DFT results

The initial uptake of tricarbonyl(trimethylenemethane)ruthenium after the inhibitor bis(dimethylamino)dimethylsilane (100 Pa; a full layer wherever it stays) on bare C54-TiSi2(001) versus methylated amorphous SiO2 (a model of SiOCH), with 2.8 Si-CH3 and 1.4 OH per nm² (precursor pressure of 10 Pa) was studied in transition-state theory on r2SCAN+rVV10 (no better than guessing on published processes) (remark: this method missed its lab check on sticking probabilities; first steps on ideal surfaces, not a film's selectivity; one patch of a glass that a learned potential made; the slab has a lower form; the slab may have a lower form; this approach missed its lab check on selectivity; uptake on SiOCH may be too high; uptake on TiSi2(001) may be too high), where its log10 of the uptake rate on TiSi2(001) over that on SiOCH (250 °C) equals 18.5 and its log10 of the uptake rate on TiSi2(001) over that on SiOCH (350 °C) equals 16.2.